formula & space group & case & theory & remark & result \\
\hline
Pb$_{4}$S$_{2}$SeTe & Pm & - & LDA (VWN) & doubtful: the gap is so narrow that the bands may be inverted & hole mass (harmonic mean over directions) 0.203 m_e \\
SnGe3Se4 & Pm & +1.5% biaxial strain in the (001) plane & DFT-LDA & - & hole mass (harmonic mean over directions) 0.532 m_e; energy relative to the unstrained cell 3.270 meV/atom; mean in-plane stress, positive in tension 1.480 GPa \\